Simulation summary

compound; space group; case; method; remark; result
tetragonal K2CsAsO4; I-42m, tetragonal; -; WC; -; calculated smallest direct gap 3.574 eV
trigonal Al2B6N5P3; P3m1, trigonal; +2% uniaxial strain along [1-100]; DFT (LDA); doubtful: the gap is so narrow that the bands may be crossed or inverted; calculated smallest direct gap 0.816 eV
C2H6N10S2; P-1; -; HSE06+D3(BJ); -; calculated smallest direct gap 3.487 eV
tetragonal lithium magnesium tin telluride (Li2MgSnTe4); I-4, tetragonal; -; hybrid DFT (HSE06); -; "calculated smallest direct gap 2.212 eV; hole effective mass (harmonic mean over directions) 0.457 m_e"
tetragonal PbAgTeF; P4/nmm, tetragonal; -; DFT (PBEsol); -; calculated smallest direct gap 1.404 eV
monoclinic ordered Hf0.25Ti0.75O2; Cm, monoclinic; -; DFT (LDA); -; calculated smallest direct gap 2.510 eV
rhombohedral titanium zirconium tin sulfide (TiZrSnS6); R3, rhombohedral; on the lattice of TiVSnS6; hybrid DFT (HSE06); -; calculated smallest direct gap 1.631 eV
orthorhombic GeH2ClI; Pna21, orthorhombic; at 8 GPa; rVV10; -; calculated smallest direct gap 2.629 eV